DFT results

formula & symmetry & case & functional & result \\
\hline
Ir$_9$MnMo$_2$ & R$\bar{3}$m & double counting: fixed, bands: r2scan, kelvin: 600 & r2SCAN+DMFT at 600 K with a fixed double counting, paramagnetic & paramagnet's gap by DMFT 0.0 eV; lasting local moment by DMFT 2.38 μB; instantaneous local moment by DMFT 2.93 μB \\
TiNb3Te6 & P6322 & double counting: fixed, bands: r2scan, kelvin: 600 & r2SCAN+DMFT at 600 K with a fixed double counting, paramagnetic & paramagnet's gap by DMFT 0.0 eV; paramagnet's largest lasting local moment along one axis by DMFT 1.06 μB \\
TiMn$_2$Ge & Fm$\bar{3}$m & j: 0.95, double counting: fixed, bands: pbesol, kelvin: 600 & PBEsol+DMFT at 600 K with J = 0.95 eV and a fixed double counting, paramagnetic & paramagnet's gap by DMFT 0.0 eV; paramagnet's largest lasting local moment along one axis by DMFT 2.26 μB; largest instantaneous local moment along one axis by DMFT 2.90 μB \\
Cr$_4$Zr$_2$Si$_5$ & Ibam & double counting: fixed, kelvin: 600 & PBEsol+DMFT at 600 K with a fixed double counting, paramagnetic & paramagnet's gap by DMFT 0.0 eV; mass enhancement by DMFT 1.40; electronic heat capacity coefficient γ by DMFT, per formula unit 28.2 mJ/(mol K²); paramagnet's largest lasting local moment along one axis by DMFT 0.50 μB; largest instantaneous local moment along one axis by DMFT 2.09 μB \\
CoLuC & P4/mmm & - & PBEsol+DMFT at 600 K with a fixed double counting, paramagnetic & paramagnet's gap by DMFT 0.0 eV; mass enhancement by DMFT 2.50; electronic heat capacity coefficient γ by DMFT, per formula unit 27.3 mJ/(mol K²); largest instantaneous local moment along one axis by DMFT 1.55 μB; paramagnet's largest lasting local moment along one axis by DMFT 0.70 μB \\
CoH & Fm-3m & double counting: fixed, kelvin: 600 & PBEsol+DMFT at 600 K with a fixed double counting, paramagnetic & paramagnet's gap by DMFT 0.0 eV; paramagnet's largest lasting local moment along one axis by DMFT 1.30 μB; largest instantaneous local moment along one axis by DMFT 1.70 μB \\
Sc3Ti12MnC16 & Im-3m & double counting: fixed, bands: r2scan, kelvin: 600 & r2SCAN+DMFT at 600 K with a fixed double counting, paramagnetic & paramagnet's gap by DMFT 0.0 eV; paramagnet's largest lasting local moment along one axis by DMFT 1.88 μB; largest instantaneous local moment along one axis by DMFT 2.52 μB \\
Ti2Mn2FeAl & Cmcm & double counting: fixed, bands: pbesol, kelvin: 600 & PBEsol+DMFT at 600 K with a fixed double counting, paramagnetic & paramagnet's gap by DMFT 0.0 eV; mass enhancement by DMFT 2.47; electronic heat capacity coefficient γ by DMFT, per formula unit 57.3 mJ/(mol K²); paramagnet's largest lasting local moment along one axis by DMFT 1.38 μB; largest instantaneous local moment along one axis by DMFT 2.46 μB \\
Pd$_4$Ni$_4$Te & I4/mmm & double counting: fixed, bands: r2scan, kelvin: 600 & r2SCAN+DMFT at 600 K with a fixed double counting, paramagnetic & paramagnet's gap by DMFT 0.0 eV; paramagnet's largest lasting local moment along one axis by DMFT 0.40 μB; largest instantaneous local moment along one axis by DMFT 1.02 μB \\
AuPd$_2$Fe & P4/mmm & - & r2SCAN+DMFT at 600 K with a fixed double counting, paramagnetic & paramagnet's gap by DMFT 0.0 eV; largest instantaneous local moment along one axis by DMFT 3.04 μB; paramagnet's largest lasting local moment along one axis by DMFT 2.91 μB \\
BeMn$_6$Nb$_6$Si$_3$BP & P3 & double counting: fixed, bands: pbesol, kelvin: 600 & PBEsol+DMFT at 600 K with no U on the anions and a fixed double counting, paramagnetic & paramagnet's gap by DMFT 0.0 eV; mass enhancement by DMFT 2.16; electronic heat capacity coefficient γ by DMFT, per formula unit 64.9 mJ/(mol K²); paramagnet's largest lasting local moment along one axis by DMFT 1.10 μB; largest instantaneous local moment along one axis by DMFT 2.32 μB \\
FeHfP & Pnma & double counting: fixed, bands: r2scan, kelvin: 600 & r2SCAN+DMFT at 600 K with a fixed double counting, paramagnetic & paramagnet's gap by DMFT 0.0 eV; mass enhancement by DMFT 1.30; electronic heat capacity coefficient γ by DMFT, per formula unit 6.6 mJ/(mol K²); paramagnet's largest lasting local moment along one axis by DMFT 0.20 μB; largest instantaneous local moment along one axis by DMFT 1.67 μB \\
Zn$_4$Rh$_3$Co & Im$\bar{3}$m & double counting: fixed, bands: r2scan, kelvin: 600 & r2SCAN+DMFT at 600 K with a fixed double counting, paramagnetic & paramagnet's gap by DMFT 0.0 eV; paramagnet's largest lasting local moment along one axis by DMFT 1.10 μB; largest instantaneous local moment along one axis by DMFT 1.56 μB \\
Fe$_3$Cr$_3$Si$_2$P & P$\bar{6}$2m & j: 0.6, double counting: fixed, bands: r2scan, kelvin: 600 & r2SCAN+DMFT at 600 K with J = 0.6 eV and a fixed double counting, paramagnetic & paramagnet's gap by DMFT 0.0 eV; paramagnet's largest lasting local moment along one axis by DMFT 1.13 μB; largest instantaneous local moment along one axis by DMFT 2.18 μB \\
LuMgFe₄Si₄ & P4/mmm & double counting: fixed, bands: pbesol, kelvin: 600 & PBEsol+DMFT at 600 K with a fixed double counting, paramagnetic & paramagnet's gap by DMFT 0.0 eV; mass enhancement by DMFT 2.66; electronic heat capacity coefficient γ by DMFT, per formula unit 78.3 mJ/(mol K²); paramagnet's largest lasting local moment along one axis by DMFT 1.19 μB; largest instantaneous local moment along one axis by DMFT 2.01 μB \\
NbCoTe$_2$ & P2$_1$/c & double counting: fixed, kelvin: 600 & PBEsol+DMFT at 600 K with a fixed double counting, paramagnetic & paramagnet's gap by DMFT 0.0 eV; mass enhancement by DMFT 1.50; electronic heat capacity coefficient γ by DMFT, per formula unit 13.1 mJ/(mol K²); paramagnet's largest lasting local moment along one axis by DMFT 0.40 μB; largest instantaneous local moment along one axis by DMFT 1.75 μB \\